DFT results

We ran ωB97M-V//ωB97X-D3(BJ) on the dissociation of AsO2F into AsO2 and F in the gas phase (remark: not checked against measurements) and found that its BDE at 0 K is 3.81 eV.
We ran optB88-vdW//rev-vdW-DF2 on the reaction MoO2Cl2* + Si* → MoO2Cl* + SiCl* on Si-terminated Mo3Si(110) (remark: this method puts whole depositions too far uphill) and found that its energy change of the surface reaction, each species adsorbed on its own is -0.04 eV.
We ran transition-state theory on r²SCAN+rVV10 on Mo(CO)6 adsorbed on a full inhibitor layer of benzotriazole (bound by benzotriazole + OH* → C6H4N3* + H2O; 2.1 per nm²), less one molecule per cell, on OH-terminated amorphous SiO2 (4.1 OH nm⁻²) (supercell area of 1.45 nm²) (remark: not checked against measurements; one patch of a glass that a learned potential made; the reference layer relaxed to a lower form; the slab has a lower form; with estimated vibrations) and found that its activation energy of non-dissociative desorption at 250 °C (Arrhenius) is 0.47 eV, its lg(A/s⁻¹) for desorption of the undissociated molecule, T = 250 °C is 16.4, its log10 of the rate coefficient for molecular desorption in s⁻¹ at 150 °C is 10.8, its log10 of the rate coefficient for molecular desorption in s⁻¹ at 250 °C is 11.9 and its log10 of the rate coefficient for molecular desorption in s⁻¹ at 350 °C is 12.6.
When the point defect Va_Mg in periclase (MgO) (lowest-energy configuration for each charge state) is calculated with DD-r²SCAN (remark: the supercell may bias an open shell's anisotropy; not checked against measurements), the min eig(P_ij), elastic dipole tensor, q = -1, E_F − E_VBM = 0 (positive for expansion) is 2.1 eV, the P_2 (principal elastic dipole components ordered P_1 ≤ P_2 ≤ P_3, positive = expansive), q = -1, E_F = E_VBM is 4.2 eV and the largest elastic dipole eigenvalue at charge -1, Fermi energy at the valence-band maximum (positive if the lattice expands) is 4.2 eV.